Simulation summary

With HSE06, we obtain for S on the O site complexed with Li on the Ga site in β-Ga2O3 (C2/m) (charge -1, spin 1/2, on the Ga site with 4 O at a mean 1.84 Å and the O site with 3 Ga at a mean 1.91 Å, about Cs symmetry, nucleus: S with 2 Ga at 2.30 Å and 1 Li at 2.37 Å, part of the defect and with the most spin) (remark: this charge is never the stable one; the isotropic part lacks core polarization) an A_iso(³³S) of 14.8 MHz and an anisotropic ³³S hyperfine parameter b (A∥ = a + 2b) of 75.5 MHz.